crystal & symmetry & functional & G [GPa] & Young's modulus E [GPa] & Poisson coefficient & mass density [g/cm^3] & bulk modulus under hydrostatic loading [GPa] & universal anisotropy factor AU & measured \\
\hline
Al3CuIrNiZr3 & P-6, no. 174 & r2SCAN & 72.9 & 188 & 0.29 & 7.44 & 149 & 1.3 & - \\
AlRhY4 & F-43m, no. 216 & r2SCAN & 32.1 & 82.9 & 0.29 & 5.22 & 65.9 & 0.02 & - \\
FeLiSiO4 & Pc, no. 7 & r²SCAN+U & 30.0 & 77.9 & 0.30 & 3.10 & 58.3 & 1.8 & - \\
Ga3CuTi5 & P6_3/mcm, no. 193 & r2SCAN & 77.3 & 192 & 0.24 & 6.07 & 124 & 0.21 & - \\
HfCo4Al3 & P4/mmm & r2SCAN & 113 & 277 & 0.22 & 8.17 & 167 & 0.13 & - \\
NiTaHfP & P2_1/m, no. 11 & r2SCAN & 113 & 287 & 0.27 & 12.3 & 208 & 0.30 & - \\
AuAgS2 & C2/m, no. 12 & r²SCAN+rVV10 & 15.3 & 41.6 & 0.35 & 7.65 & 40.4 & 6.0 & - \\
V2Y2O7 & Fd-3m, no. 227 & r²SCAN+U & 97.2 & 253 & 0.30 & 5.20 & 211 & 0.12 & - \\
Hf2Nb2Pd & I4/mmm & r2SCAN & 57.5 & 153 & 0.33 & 11.6 & 155 & 0.00 & - \\
GaNiY & Pnma, no. 62 & r2SCAN & 30.5 & 83.0 & 0.36 & 6.75 & 97.5 & 1.2 & - \\
C12H11NO3S2 & P2_1, no. 4 & r²SCAN+rVV10 & 4.4 & 11.4 & 0.31 & 1.47 & 9.9 & 1.1 & - \\
FeCuAg2O4 & P2/m, no. 10 & r²SCAN+U & 40.4 & 111 & 0.38 & 6.86 & 142 & 6.8 & - \\
GaAgLa & P-6m2, no. 187 & r2SCAN & 26.2 & 69.2 & 0.32 & 7.30 & 60.9 & 0.97 & - \\
GaInZn2Sr & I4mm, no. 107 & r2SCAN & 27.4 & 70.4 & 0.28 & 6.06 & 54.3 & 0.41 & - \\
Rb2Mn(SO4)2·6H2O & P2_1/c, no. 14 & r²SCAN+U & 9.4 & 25.1 & 0.33 & 2.50 & 24.7 & 0.64 & density = 2.49 g/cm³ (288 K) \\
Rh3Ni5 & I-4m2, no. 119 & r2SCAN & 105 & 274 & 0.30 & 10.4 & 227 & 0.82 & - \\